Calculated properties

AuIn2 [R3m], +0.75% uniaxial strain along [0001] by GGA-PBE -> mean transverse strain -0.437 %
In5PAs4 [I-4m2], +1.5% uniaxial strain along [110] by r²SCAN -> mean transverse strain -0.518 %
molysite (FeCl₃), +1% uniaxial strain along [11-20] by rVV10 (remark: not the ground state) -> mean transverse strain -0.265 %
HfNi₂Si₂ [I4/mmm, No. 139], -2% uniaxial strain along [001] by GGA-PBEsol -> mean transverse strain 0.828 %
ordered Cd₀.₅Hg₀.₅Te [P3m1, No. 156], +1% uniaxial strain along [11-20] by GGA-PBEsol -> mean transverse strain -0.355 %
TaVN₂ [P-6, No. 174], +1.5% uniaxial strain along [1-100] by r²SCAN -> mean transverse strain -0.382 %
D022 NbAl₃, +3.6% uniaxial strain along [001] by GGA-PBEsol -> mean transverse strain -0.423 %
TiNb₂N₃ [I4/mmm, No. 139], -1% uniaxial strain along [110] by GGA-PBE -> mean transverse strain 0.158 %
Cd3SeTe2 [P3m1], -0.5% uniaxial strain along [1-100] by GGA-PBE -> mean transverse strain 0.166 %
Sc4Mn7Al [P-3m1], -2% uniaxial strain along [11-20] by r²SCAN -> mean transverse strain 0.721 %
ordered Hf₀.₆Ti₀.₄N [R-3m, No. 166], +1% uniaxial strain along [0001] by GGA-PBEsol -> mean transverse strain -0.286 %
Ti₅AlI₂ [I4/mmm, No. 139], -3% uniaxial strain along [001] by PBE+D3(BJ) -> mean transverse strain 0.504 %
ordered In₀.₆₂₅Ga₀.₃₇₅Se₀.₇₅S₀.₂₅ [P3m1, No. 156], +0.8% uniaxial strain along [0001] by PBE+D3(BJ) -> mean transverse strain -0.090 %
NaBiTi₂O₆ [R3, No. 146], +1.6% uniaxial strain along [0001] by r²SCAN -> mean transverse strain -0.219 %
AuNiO2 [P-4m2], +2.4% uniaxial strain along [110] by GGA-PBEsol -> mean transverse strain -0.980 %
wurtzite CdTe [P6₃mc, No. 186], +1% uniaxial strain along [1-100] by GGA-PBEsol -> mean transverse strain -0.338 %